We ran HSE06 on Bi substituting for Mg (site 2 of 2) in Mg2SiO4 (P-3m1) (1 in 12) and found that its substitution energy is 8.13 eV.
We ran MACE-MPA-0 (machine-learned potential) on Hf substituting for Nb (3-fold site) in Ba5Nb4O15 (P-3m1) (1 in 4) and found that its substitution energy is -0.49 eV.
When Ni_Al in BaCaCuAl (R3m) (substitution level 1/7) is calculated with PET-OMat-S (machine-learned potential), the substitution energy is 0.27 eV.
We ran rVV10 on As_Se (site 1 of 4) in 6R-TaSe2 (R3m) (substitution level 1/16) and found that its substitution energy is 1.01 eV.
We ran LDA on Cl_O (site 3 of 3) in Sc3NO3 (P2_1/m) (substitution level 1/12) (remark: doubtful: it includes the strain energy of another functional's geometry) and found that its substitution energy is 4.45 eV.
We ran r2SCAN+D3(BJ)-ATM+SOC on Bi_Si in HfPdSi (Pnma) (substitution level 1/8) and found that its substitution energy is 2.65 eV.
We ran BEEF-vdW on N_O (site 3 of 5) in ZnMoO4 (C2/m) (substitution level 1/16) (remark: doubtful: it includes the strain energy of another functional's geometry) and found that its substitution energy is 4.58 eV.
We ran r²SCAN on Ge_P in Mg2Si2PAs3 (C2) (substitution level 1/4) and found that its substitution energy is 1.88 eV.
When Pb_Sn (site 1 of 2) in HfZrSn2Se8 (P3m1) (substitution level 1/6) is calculated with rVV10, the substitution energy is 0.94 eV.
When Sc_Ca in Ca2NbNi3As4 (C222) (substitution level 1/6) is calculated with HSE06, the substitution energy is 0.22 eV.
When Y substituting for Sc in Sc3Pt3CuGe2 (P31m) (1 in 9) is calculated with HSE06, the substitution energy is 0.03 eV.
When N_O (next to 1 Co) in Sr4TiCoO8 (Cmmm) (substitution level 1/16) is calculated with SOGGA (remark: doubtful: it includes the strain energy of another functional's geometry), the substitution energy is 4.08 eV.
When Cr_V in VWTaC3 (P3m1) (substitution level 1/4) is calculated with r²SCAN (remark: doubtful: the cells may be in different spin or electronic states, so their differences needn't come from the stated change), the substitution energy is 1.13 eV.
When Cu_Mg in MgLa2MnO6 (R-3) (substitution level 1/4) is calculated with HSE06 (remark: doubtful: it includes the strain energy of another functional's geometry), the substitution energy is 4.94 eV.
We ran r2SCAN+SOC on P substituting for As (next to 4 Ti) in Ba2Ti2Fe2As4O (Fmmm) (1 in 12) (remark: doubtful: it includes the strain energy of another functional's geometry) and found that its substitution energy is -0.10 eV.
When P_N (3-fold site) in BaN3Cl (P2_1/m) (substitution level 1/18) is calculated with PBEsol (remark: doubtful: it relaxed to a cell whose proportions differ from the given one's by over 8%), the substitution energy is 1.13 eV.
We ran r²SCAN on In_Si in wurtzite-stannite MgCu2SiS4 (substitution level 1/4) and found that its substitution energy is 0.88 eV.
We ran r2SCAN+SOC on Sn substituting for Sb in InSb (P3m1) (1 in 18) (remark: doubtful: it includes the strain energy of another functional's geometry) and found that its substitution energy is 0.77 eV.
When Se_Te in NaCl-type GaTe (substitution level 1/16) is calculated with PET-OMat-S (machine-learned potential), the substitution energy is -0.21 eV.
When Y_La in La2Zn4GaAl3 (C222) (substitution level 1/6) is calculated with PET-MAD-S 1.6 (machine-learned potential), the substitution energy is 0.28 eV.
When Be_Sn in 4H-SnS2 (P6_3mc) (substitution level 1/8) is calculated with r2SCAN+D3(BJ), the substitution energy is 0.64 eV.
We ran MACE-MPA-0+D3(BJ) (machine-learned potential) on Ba substituting for Rb in RbNbOBr4 (C2) (1 in 4) and found that its substitution energy is -2.37 eV.
We ran rVV10 on Ga_Be in CsBeCuS2 (Cmme) (substitution level 1/8) (remark: doubtful: it includes the strain energy of another functional's geometry) and found that its substitution energy is 2.13 eV.
We ran r2SCAN+D3(BJ) on Ga substituting for Si in reidite (ZrSiO4) (I41/a) (1 in 10) (remark: doubtful: it includes the strain energy of another functional's geometry) and found that its substitution energy is 5.13 eV.
When Sn_Rh in L12 TaRh3 (Pm-3m) (substitution level 1/24) is calculated with HSE06, the substitution energy is 0.47 eV.
We ran PBEsol on Cu_Mn (15-fold site) in Mn5Si3 (P6_3/mcm) (substitution level 1/20) (remark: doubtful) and found that its substitution energy is 0.60 eV.
We ran r²SCAN on Fe_Co in Co2HfSi2 (I4/mmm) (substitution level 1/10) and found that its substitution energy is 0.55 eV.
When S_O (next to 2 Al and 1 Ti) in beta-Al2TiO5 (substitution level 1/30) is calculated with SevenNet-l3i5 (machine-learned potential), the substitution energy is 4.51 eV.
We ran optB88-vdW on Ge_Al (site 2 of 3) in FeAl6 (Cmcm) (substitution level 1/24) (remark: doubtful: it includes the strain energy of another functional's geometry) and found that its substitution energy is 0.71 eV.
We ran PBEsol on Mg_Al (site 1 of 3) in ordered Ga0.25Al0.75Sb (Cc) (substitution level 1/12) and found that its substitution energy is 0.33 eV.
When Fe_Si (site 1 of 2) in two-layer pseudowollastonite (CaSiO3) (C2/c) (substitution level 1/6) is calculated with r2SCAN+rVV10, the substitution energy is 5.86 eV.
We ran vdW-DF on Pb_Sn in MgAg2Sn (P4/mmm) (substitution level 1/8) (remark: doubtful: it includes the strain energy of another functional's geometry) and found that its substitution energy is 0.26 eV.